{"formula": "Si2CN4", "sg": "Aea2", "case": "Ga on C's site", "xc": "DD-RSH-CAM", "remark": "this charge state isn't settled", "distance from the Ga atom to its nearest neighbour, N (charge 0) [Å]": 1.67, "displacement of the Ga atom from the lattice site (charge 0) [Å]": 0.09, "distance from the Ga atom to its nearest neighbour, N (charge -1) [Å]": 1.68, "displacement of the Ga atom from the lattice site (charge -1) [Å]": 0.09, "distance from the Ga atom to its nearest neighbour, N (charge -3) [Å]": 1.78, "displacement of the Ga atom from the lattice site (charge -3) [Å]": 1.12}